Computed values

Within PBE, a (110) thin film of GaCo (thickness: approx. 12 Å) is found to have an electron work function of 4.8 eV. Within optB88-vdW, RhSn [P213] (remark: doubtful: it includes the strain energy of another functional's geometry) is found to have an E_form of -0.2 eV/atom. The (100) surface of sodium bisulfide (NaHS) [P2_1/m, No. 11] (11.3 Å thin film) was studied in HSE06, where its ionisation energy equals 5.7 eV. Within PBE, Cd2ZnSb2P4 [P-42m, No. 111] is found to have an E_form of 0.2 eV/atom.